Calculated properties

Q: What does r²SCAN give for Mg₃TiO₅ (C2/m)?
A: The density is 3.59 g/cm³, the energy above competing phases is 63 meV/atom and the cohesive energy is 5.73 eV/atom.

Q: What does r2SCAN+U give for SrTiO₂ (P4mm)?
A: The density is 4.67 g/cm³, the energy above competing phases is 110 meV/atom and the states at Fermi level is 0.27 per eV per atom.

Task: estimate the r2SCAN+rVV10 result for C₈HS (P1) (non-spin-polarized).
Answer: density 1.99 g/cm³ and cohesive energy 6.71 eV/atom

Q: What does r²SCAN give for Pd₂AuGaO₅ (C2/m)?
A: The density is 8.85 g/cm³, the cohesive energy is 4.05 eV/atom and the states at Fermi level is 0.214 per eV per atom.

Q: What does r²SCAN give for LaAl4Si3 (P-6m2)?
A: The density is 3.57 g/cm³, the energy above competing phases is 193 meV/atom, the cohesive energy is 4.13 eV/atom and the states at Fermi level is 0.30 per eV per atom.

Q: What does r2SCAN+rVV10 give for Ag₇BiGe₃O₁₂ (P312)?
A: The density is 7.52 g/cm³, the cohesive energy is 4.02 eV/atom and the states at Fermi level is 0.056 per eV per atom.

Q: What does r²SCAN give for ScIrSbTe₅ (P2₁/m)?
A: The density is 7.02 g/cm³, the energy above competing phases is 51 meV/atom, the cohesive energy is 3.72 eV/atom and the states at Fermi level is 0.23 per eV per atom.

Q: What does r²SCAN give for Mn₂PtAl (I4/mmm)?
A: The density is 9.60 g/cm³, the energy above competing phases is 12 meV/atom, the cohesive energy is 4.55 eV/atom and the states at Fermi level is 0.55 per eV per atom.

Q: What does r²SCAN give for TlRuO₄ (P4₂/mmc)?
A: The density is 7.15 g/cm³, the energy above competing phases is 124 meV/atom, the cohesive energy is 4.12 eV/atom and the states at Fermi level is 0.24 per eV per atom.

Q: What does r2SCAN+U give for pyrochlore Lu₂V₂O₇?
A: The density is 7.71 g/cm³ and the energy above competing phases is 35 meV/atom.

Q: What does r²SCAN give for Ti2RhCu2Ge2Si2 (Pnma) (no spin)?
A: The density is 6.69 g/cm³, the cohesive energy is 4.78 eV/atom and the states at Fermi level is 0.429 per eV per atom.

Q: What does r²SCAN give for ScRh₃O₆ (Pc)?
A: The density is 7.24 g/cm³, the energy above competing phases is 19 meV/atom and the cohesive energy is 5.36 eV/atom.

Q: What does r2SCAN+rVV10 give for LaNbV₂Se₅ (P1)?
A: The density is 6.22 g/cm³, the energy above competing phases is 88 meV/atom, the cohesive energy is 5.17 eV/atom and the states at Fermi level is 0.23 per eV per atom.

Q: What does r2SCAN+U give for Lu₂NiO₅ (Cmcm)?
A: The density is 8.18 g/cm³ and the energy above competing phases is 164 meV/atom.

Task: estimate the r²SCAN result for K₄BN₂Cl (C2/m).
Answer: density 2.03 g/cm³, energy above competing phases 22 meV/atom and cohesive energy 3.52 eV/atom

Q: What does r²SCAN give for K₃RuO₃ (P4₂/mnm)?
A: The density is 3.46 g/cm³, the energy above competing phases is -25 meV/atom and the cohesive energy is 3.87 eV/atom.

Task: estimate the r2SCAN+rVV10 result for Be₃Sb₂P₄ (P1̄).
Answer: density 3.76 g/cm³, energy above competing phases 68 meV/atom and cohesive energy 3.72 eV/atom

Q: What does r2SCAN+rVV10 give for Cu₂NiWS₆ (P2₁)?
A: The density is 5.39 g/cm³, the energy above competing phases is 85 meV/atom, the cohesive energy is 4.45 eV/atom and the states at Fermi level is 0.39 per eV per atom.

Q: What does r²SCAN give for BaZr₄Si₂ (P4/mmm)?
A: The density is 5.36 g/cm³, the energy above competing phases is 295 meV/atom, the cohesive energy is 5.29 eV/atom and the states at Fermi level is 0.68 per eV per atom.

Task: estimate the r2SCAN+rVV10 result for YBiIn₂O₆ (Ibca).
Answer: density 7.17 g/cm³, energy above competing phases 82 meV/atom and cohesive energy 5.13 eV/atom

Q: What does r2SCAN+rVV10 give for Bi₂PtO₆ (P2₁2₁2₁) (non-spin-polarized)?
A: The density is 9.47 g/cm³, the cohesive energy is 4.16 eV/atom and the states at Fermi level is 0.027 per eV per atom.

Task: estimate the r²SCAN result for FeNi2Au (P-1).
Answer: density 12.09 g/cm³, energy above competing phases 39 meV/atom, cohesive energy 4.40 eV/atom and states at Fermi level 0.51 per eV per atom

Task: estimate the r2SCAN+rVV10 result for LaCu3O2(CO3) (P21/c).
Answer: density 5.67 g/cm³, energy above competing phases 58 meV/atom and cohesive energy 5.53 eV/atom

Q: What does r2SCAN+U give for nickel orthosilicate olivine?
A: The density is 4.89 g/cm³ and the energy above competing phases is -8 meV/atom.
As measured, it has a density of 4.914 g/cm³ (olivine, X-ray density).

Task: estimate the r2SCAN+U result for Y₂NiSiO₆ (Pnma).
Answer: density 4.75 g/cm³ and energy above competing phases 107 meV/atom

Task: estimate the r²SCAN result for TaMn7Ni8As8 (F-43m).
Answer: density 7.56 g/cm³, energy above competing phases 4 meV/atom, cohesive energy 4.20 eV/atom and states at Fermi level 0.19 per eV per atom

Task: estimate the r2SCAN+rVV10 result for CuI (P-3m1).
Answer: density 6.04 g/cm³ and cohesive energy 2.97 eV/atom
Experiment gives CuI (F-43m) a cohesive energy of 2.66 eV per atom (heats of formation). Experiment gives CuI (zincblende, F-43m) a density of 5.667 g/cm³.

Q: What does r²SCAN give for LaAu₂Pb₂ (P4/nmm)?
A: The density is 11.78 g/cm³, the cohesive energy is 3.76 eV/atom and the states at Fermi level is 0.44 per eV per atom.

Task: estimate the r²SCAN result for Hf₃Cr₂GaN (Fd3̄m).
Answer: density 10.88 g/cm³, energy above competing phases 118 meV/atom, cohesive energy 5.50 eV/atom and states at Fermi level 0.36 per eV per atom

Q: What does r²SCAN give for Fe9C (P63mc)?
A: The density is 7.50 g/cm³, the energy above competing phases is 163 meV/atom, the cohesive energy is 4.80 eV/atom and the states at Fermi level is 0.78 per eV per atom.

Task: estimate the r²SCAN result for Y2TiN2 (P1).
Answer: density 5.41 g/cm³, energy above competing phases 66 meV/atom, cohesive energy 6.05 eV/atom and states at Fermi level 0.30 per eV per atom

Task: estimate the r2SCAN+rVV10 result for Cu₂CSe₃ (C2).
Answer: density 5.33 g/cm³, energy above competing phases 100 meV/atom, cohesive energy 4.05 eV/atom and states at Fermi level 0.40 per eV per atom